Simulation summary

Crystal & Case & Method & Remark & A$_{iso}$(¹³⁹La) [MHz] & Lanthanum-139 axial hyperfine parameter b (with A∥ = a + 2b) [MHz] \\
\hline
A-lanthanum sesquioxide & point defect Sb$_\text{La}$, charge -1, spin 1/2, about Cs symmetry, nucleus: La with 7 O at 2.33 to 2.79 Å, 3.93 Å from the atom with the most spin & PBEsol on HSE06 geometries & this charge is never the stable one; the isotropic part lacks core polarization & 9.50 & 2.01 \\